Computed values

Compound & Symmetry & Theory & Orientation-averaged linear CTE (1000 K) [ppm/K] & Orientation-averaged linear CTE (1300 K) [ppm/K] \\
\hline
ordered In0.75Al0.25Sb & P-43m, cubic & r2SCAN+rVV10 & 5.6 & 5.6 \\